Calculated properties

r²SCAN ΔSCF gives a-Ga-Zn-O (cation ratio Ga:Zn = 5:1) (melt-quench model no. 4, without defects) (remark: such values missed their lab check; a learned potential made the glass) an average O 1s − Ga 2p core-level binding energy difference minus that of crystalline β-Ga2O3 of -0.10 eV and a change in the site-averaged binding-energy spacing ΔEB(O 1s − Zn 2p) on going from crystalline ZnO to the sample of -0.20 eV.
LAK ΔSCF on r²SCAN geometries predicts that a-Ga-Zn-O (cation ratio Ga:Zn = 1:2) (melt-quench model no. 7, without defects) (remark: such values missed their lab check; a learned potential made the glass) has an average O 1s − Ga 2p core-level binding energy difference minus that of crystalline β-Ga2O3 of -0.21 eV and a change in the site-averaged binding-energy spacing ΔEB(O 1s − Zn 2p) on going from crystalline ZnO to the sample of -0.32 eV.
HSE06 ΔSCF on r²SCAN geometries predicts that non-crystalline In–Ga–Zn oxide with [In]:[Ga]:[Zn] = 1:4:1 (no defects introduced) (remark: such values missed their lab check; a learned potential made the glass) has a relative chemical shift of the mean O 1s binding energy with respect to Ga 2p, vs. crystalline β-Ga2O3, averaged over 8 quenched samples of -0.18 eV, a change in the average O 1s minus Ga 2p core-level binding-energy separation with respect to crystalline β-Ga2O3, lowest value among 8 quenched samples of -0.27 eV, a ΔΔE_B(O 1s − Ga 2p), atom-averaged, relative to crystalline β-Ga2O3, highest of 8 quenched samples of -0.12 eV, a spread (1 SD) of the change in the mean O 1s − Ga 2p core-level binding energy separation among 8 quenched structures of 0.05 eV, a sample-minus-crystalline In2O3 shift in the mean O 1s − In 3d binding-energy difference, averaged over 8 quenched samples of 0.22 eV and a change in the mean O 1s − In 3d binding-energy difference relative to crystalline In2O3, lowest of 8 quenched samples of 0.11 eV.